Calculated properties

Within SCAN, Cd₂GeS₄ (I4̄, No. 82) is found to have a computed band gap of 2.09 eV.
Within TASK, Na₃InI₂Cl₄ (P1̄, No. 2) ((001) in-plane biaxial strain of +3%, no out-of-plane cell relaxation) is found to have a computed band gap of 3.30 eV.